Simulation summary

## orthorhombic Ca2Co2BSi in Immm, -1% biaxial strain in the (100) plane
r²SCAN results
longest B–neighbour distance in the first coordination sphere: 1.801 Å
lattice strain Δd/d0 of the (100) planes: 0.833 %